First-principles data

With PBE+U, we obtain for Mn₈NaO₁₃ (#148) a formation energy of -1.93 eV per atom.